Cd4S3Te (Cm), (010) surface, 10.6 Å film / LDA / calculated smallest direct gap: 1.321 eV
AuSbTe (C2/c, No. 15), (110)-oriented surface, film thickness 8.4 Å / HSE12 / calculated smallest direct gap: 1.185 eV
Sn₄PtS₁₀ (C2/m, No. 12), two-dimensional structure, layer count 1 / HSE06+D3(BJ) (remark: doubtful: differences from other cells or methods may come from unequal k-meshes, smearings or other settings) / calculated smallest direct gap: 2.490 eV
Bi₂Ge₂O₇ (C2/m, No. 12), (110)-oriented surface, film thickness 17.0 Å / r2SCAN+D3(BJ) / calculated smallest direct gap: 2.736 eV